Simulation summary

Task: estimate the r2SCAN+rVV10 result for a rutile-type GeO2(110) slab with 3.7 HF per nm² adsorbed on its originally bare surface (1.07 nm² cell) (remark: from a provisional projection; sensitive to the slab's thickness).
Answer: ICOHP_avg,before of retained O–Ge back bonds for surface O that ends up bonded to 1 added H -7.64 eV and mean ICOHP per intact O–Ge back bond in the modified surface, surface O carrying 1 added H -5.21 eV